| crystal | symmetry | case | theory | remark | result |
|---|---|---|---|---|---|
| silicon vacancy near the interface between SiO2 and Si(001) in model 3 | - | 2.1 Å into the Si from interface 1, at a site bonded to 4 Si, Fermi level at the VBM of Si, against Si | DFT-HSE06 | one site in one model; the defect moves or rebonds away from this site; its rebonding leaves an atom further out short of a bond; not checked against measurements | formation energy (q = -2) 4.22 eV |
| reaction ZrCpCl3* → ZrCpCl2* + Cl* on Si-terminated ZrSi2(021) (axes c < a < b) | - | - | harmonic transition-state theory on optB88-vdW//rev-vdW-DF2 | the same calculation in rev-vdW-DF2 missed its lab check on barriers; the barrier may be too low, as DFT didn't follow the whole path | log₁₀ of the forward rate constant k_f (s⁻¹) at 200 °C 11.1; log₁₀ of the forward rate constant k_f (s⁻¹) at 300 °C 11.3; log₁₀ of the forward rate constant k_f (s⁻¹) at 400 °C 11.5; log10(k_rev/s⁻¹) at 300 °C, per site at unit coverages 3.7; log10 of the reaction probability per incident gas molecule at 300 °C 0.0 |
| Si(100)-(2×1), with one Br on each dimer atom | - | one impact of a neutral 25 eV F atom, incident along the normal, on a line that passes 0.93 Å from Br 2.1 Å above the top and 0.70 Å from Si at the top, slab at 0 K, depths below the host's highest atom, negative above it | r2SCAN molecular dynamics | one trajectory, not a mean | increase in potential energy at t = 0.6 fs -0.46 eV; increase in potential energy at t = 4.5 fs -0.55 eV; increase in potential energy at t = 8.4 fs -0.71 eV; increase in potential energy at t = 12.3 fs 0.65 eV; increase in potential energy at t = 16.6 fs 9.07 eV; increase in potential energy at t = 21.6 fs 1.61 eV |
| 4H-SiC | P63mc | Be on C's site, 4H polytype, charge -1, C1 but nearly C3v symmetry, atom: the defect's Be, with 4 Si as neighbours | DFT-r2SCAN | - | highest local vibrational mode (LVM) frequency with only this atom allowed to move 816 cm-1; single-atom vibrational frequency along the axis of intermediate stiffness with all other atoms frozen 774 cm-1; Einstein-oscillator wavenumber ν̃_E for one atom vibrating along its axis of smallest force constant in an otherwise rigid lattice 664 cm-1 |
| antiparallel bilayer of GaSe-type AlSe on ZrS2 sliding from AbC AccA to AbC BaaB stacking | - | sites lettered from the bottom, anions in capitals, strained to a common lattice | optB86b-vdW | not checked against measurements; sensitive to the choice of valence shells | interlayer binding energy (in AbC AccA stacking) 20.65 meV/Å²; sliding barrier height leaving AbC AccA stacking 20.35 meV per unit cell; ΔE_slide/A out of AbC AccA stacking 1.715 meV Å⁻²; interlayer sliding barrier for sliding away from AbC BaaB stacking 6.00 meV per unit cell; peak interlayer shear stress out of AbC AccA stacking 341 MPa |
| clean rutile SnO2(110) slab | - | ordered monolayer of the phosphonic acid C11H26NO3P (R-PO(OH)2 → RPO3H* + H*, R = 11-aminoundecyl, H* on a surface anion) | BEEF-vdW on rev-vdW-DF2 geometries | not checked against measurements; sensitive to the slab's thickness; a small difference, which magnifies errors; at one density or more, a proton has passed between the heads, so the equation gives their average form; at one density or more, protons moved, so the layer isn't quite the equation's product | differential reaction energy per molecule from 2.33 to 3.11 molecules/nm² (negative = favorable) -2.3 eV |
| α-In2Se3-type monolayer of Al2SeTe2 (Se-Al-Te-Al-Te from the bottom) | - | the polar form is the one with its fourfold metal below, in the reversed form with its fourfold metal above, on the polar form's lattice | DFT-PBEsol | not checked against measurements; the gap closes away from the polar form, so it's sensitive to the k-mesh | energy relative to the polar form 75.30 meV per 5-atom cell |
| m-HfO2 | - | N_O–Sn_Hf center, charge +2, spin 1/2, on the O site with 3 Hf at a mean 2.08 Å, about C1 symmetry, nucleus: Hf with 6 O at 2.05 to 2.23 Å and 1 N at 2.24 Å, 2.24 Å from the atom with the most spin | r2SCAN on HSE06 geometries | the isotropic part lacks core polarization | ¹⁷⁷Hf isotropic hyperfine parameter a_iso -17.9 MHz; ¹⁷⁷Hf anisotropic hyperfine parameter b (A∥ = a + 2b) -0.89 MHz |
| the reaction HI* → H* + I* on Ru/Si-terminated CsCl-type RuSi(110) precovered with 5.1 I per nm² | - | 0.97 nm² cell | r2SCAN+rVV10//rev-vdW-DF2 | the same calculation in rev-vdW-DF2 missed its lab check on clean surfaces' barriers; the layer rearranges into a higher form than its reference, and a lower one may exist | E_a of the reverse step, with the products adsorbed apart as the reference 0.48 eV |
| the reaction MoI4(g) + 4 BH3(g) → Mo(s) + 4 BH2I(g) + 2 H2(g) | - | - | rev-vdW-DF2 | this method missed its lab check, putting depositions too far uphill | ZPE-uncorrected reaction energy (electronic energies only) -1.88 eV; Gibbs reaction energy at 200 °C, all gases at 1 bar each -2.53 eV; Gibbs reaction energy at 300 °C, all gases at 1 bar each -2.65 eV; Gibbs reaction energy at 400 °C, all gases at 1 bar each -2.76 eV |
| gaseous InFBr2 | - | name: dibromofluoroindium | binary-encounter-Bethe (BEB) theory on G0W0 levels//ωB97X-D3(BJ) | not checked against measurements | electron energy at the ionization cross section maximum 75 eV |
| pristine (-111) facet of m-ZrO2 | - | Cl atom (in Cl5W; bonded to W, and to Zr of the surface; one of 2 alike) of reacted WCl6 (split into Cl5W (on O and Zr) and Cl (on Zr)), coverage 0.75 per nm² | r2SCAN+rVV10 | other products may be lower | bond length d(Cl-W) 2.38 angstrom; Cl(adsorbate)-Zr(surface) bond distance 2.98 angstrom; vertical offset Δz from the highest non-H atom of the pre-adsorption surface 1.7 angstrom |
| GaN | - | In_Ga–Mg_Ga center, charge 0, spin 1/2, about C1 symmetry, nucleus: Mg with 4 N at 2.03 to 2.05 Å, part of the defect, 2.05 Å from the atom with the most spin | DFT-HSE06 | may not be the lowest state of this charge; the cell is far too small for this state; sensitive to the k-mesh; the isotropic part lacks core polarization | ²⁵Mg isotropic hyperfine coupling constant 2.78 MHz; anisotropic ²⁵Mg hyperfine coupling constant b (A∥ = a + 2b) -0.22 MHz |
| monoclinic Hf0.5Zr0.5O2 (P21/c) alloyed with Ca and W at 3.12% and 3.12% of the metal sites, respectively | - | stress-free, one quasi-random Hf15Zr15CaWO64 cell | DFT (LDA) | not checked against measurements | shortest pseudocubic lattice parameter 5.070 angstrom; intermediate pseudo-cubic cell parameter 5.164 angstrom; length of the longest pseudocubic cell edge 5.220 angstrom |
| amorphous In-Ga-Zn oxide (In:Ga:Zn = 5:1:6) | - | O atom (neighbours Zn at 1.88 Å (which has 3 O), In at 2.06 Å (4 O), In at 2.12 Å (5 O); 2.43 Å from the defect) at an O vacancy (charge +2; the missing O was bonded to 3 In and 1 Ga; nearest metals In at 2.4 Å, In at 2.5 Å, Ga at 2.6 Å, In at 2.8 Å and Zn at 3.4 Å), 1 eV broadening, energy scale calibrated to ZnO's measured peak | r2SCAN with a full core hole | not checked against measurements; a learned potential made the glass | X-ray absorption cross-section σ at O K-edge peak 1 of 4 1.06 Mb; O K-edge absorption cross section at the 2nd of 4 peaks 0.64 Mb; absolute height of the 3rd of 4 oxygen K-edge absorption peaks 0.41 Mb; O K-edge XAS peak cross-section (peak 4 of 4) 0.47 Mb |
| the reaction Ni(acac)2* → Ni(CH3C(O)CHC(CH2)O)(acac)* + H* on Al-terminated NiAl(100) | - | acac: acetylacetonate | r2SCAN+rVV10//rev-vdW-DF2 | this method puts whole depositions too far uphill | reaction energy at infinite separation of the adsorbed species -0.54 eV |